Q: What does r2SCAN meta-GGA give for In5Si2 (P-3m1)?
A: The heat of formation is 0.1 eV/atom.

Task: estimate the r2SCAN meta-GGA result for YRhTiO5 (P21).
Answer: heat of formation -2.6 eV/atom

Q: What does r2SCAN meta-GGA give for Ba2MgMn3N4 (P-6m2)?
A: The heat of formation is -0.5 eV/atom.

Task: estimate the r²SCAN+rVV10 result for In2SSe2 (Cc).
Answer: heat of formation -0.7 eV/atom

Task: estimate the r²SCAN+rVV10 result for Au2MoO4(CO2) (P42/nnm).
Answer: heat of formation -1.0 eV/atom

Task: estimate the r2SCAN meta-GGA result for Co2GeNi (F-43m).
Answer: heat of formation 0.0 eV/atom

Task: estimate the r²SCAN+U result for LuCuO3 (Cmc21).
Answer: heat of formation -2.2 eV/atom

Task: estimate the r²SCAN+rVV10 result for O7Ru2W (Pc).
Answer: heat of formation -1.6 eV/atom

Q: What does r2SCAN meta-GGA give for Ba2MgN3Sm (Pnma)?
A: The heat of formation is -0.9 eV/atom.

Task: estimate the HSE06 hybrid DFT result for technetium trioxide (Pm-3m).
Answer: heat of formation -1.2 eV/atom

Q: What does r2SCAN meta-GGA give for Cu2ZnGe2 (Cmmm)?
A: The heat of formation is 0.1 eV/atom.

Q: What does r2SCAN meta-GGA give for zircon-type ScAsO4 (I41/amd)?
A: The heat of formation is -2.5 eV/atom.